| crystal | symmetry | system | functional | remark | formation energy [eV] |
|---|---|---|---|---|---|
| AlGaPSb | R3m | neutral Ga-on-Al antisite defect, 28-atom supercell, referenced to the pure elements | LDA | - | 0.38 |
| Al3NO3 | R-3m | neutral interstitial N, 28-atom supercell, referenced to the pure elements | revPBE+D3 | doubtful: it includes the strain energy of another functional's geometry | 5.63 |
| Pb5S4Se2Sn | P-1 | neutral S-site vacancy (next to 4 Pb and 2 Sn), 24-atom supercell, referenced to the pure elements | SCAN | doubtful: it includes the strain energy of another functional's geometry | 2.04 |
| AlGa3N4 | Pm | neutral Al-on-Ga antisite defect (site 1 of 3), 32-atom supercell, referenced to the pure elements | MACE-MPA-0 (machine-learned potential) | - | -1.81 |
| ScInGa2O6 | R3 | neutral O interstitial, 40-atom cell, from the pure elements | SevenNet-l3i5 (machine-learned potential) | - | 1.99 |
| Ge2HfO8Zr | I-4 | neutral O-site vacancy (site 2 of 2), 24-atom supercell, referenced to the pure elements | SevenNet-0 (machine-learned potential) | - | 3.96 |
| cubic BaZrO3 | Pm-3m | neutral Ba vacancy, 40-atom cell, from the pure elements | PET-OMat-S+D3(BJ) (machine-learned potential) | - | 8.57 |
| NTiW | P31m | neutral interstitial Ti, 27-atom supercell, referenced to the pure elements | PBE | - | 6.60 |
| LiBiF6 | R-3 | neutral Li vacancy, 32-atom cell, from the pure elements | LDA | doubtful: it includes the strain energy of another functional's geometry | 8.06 |
| AlGaIn2O6 | R3 | neutral Ga-on-In antisite defect (site 1 of 2), 40-atom supercell, referenced to the pure elements | SevenNet-0 (machine-learned potential) | - | -0.77 |
| ClCu2N2Sc | P-6m2 | neutral N-site vacancy, 24-atom supercell, referenced to the pure elements | r2SCAN | doubtful: it includes the strain energy of another functional's geometry | -1.14 |
| Bi2GeSe4 | R3m | neutral interstitial Ge, 28-atom supercell, referenced to the pure elements | rev-vdW-DF2 | doubtful | 1.53 |
| Ca3Cu2O4Cl2 | I4/mmm | neutral F interstitial, 44-atom cell, from the pure elements | SevenNet-0 (machine-learned potential) | - | -1.64 |
| Se | P3121 | neutral H interstitial, 27-atom supercell, referenced to the pure elements | r2SCAN | doubtful: it includes the strain energy of another functional's geometry | 1.36 |
| AlPPt5 | P4/mmm | neutral Al-on-P antisite defect, 28-atom supercell, referenced to the pure elements | PBEsol | - | -0.29 |
| fcc Ni | - | neutral H interstitial, 27-atom supercell, referenced to the pure elements | PBE | - | 0.10 |